First-principles data

With DFT-r2SCAN, we obtain for As-site O in the core of the 30° As-core Shockley partial in BAs (space group #216) (Burgers vector 1/6⟨112⟩, line along ⟨110⟩, glide plane (111), core structure: glide set, with its core atoms paired along the line, one defect per 13.5 Å of line) an O nearest-neighbour distance at the dislocation core (q = -1) of 1.44 angstrom, a Löwdin Q(O), core site, charge state -1 of -0.43 e, a lowest-energy site to core center distance (q = -1) of 1.1 angstrom and an excess Voronoi cell volume in the defect-free core at its preferred segregation site (charge state -1) of 12.8 %.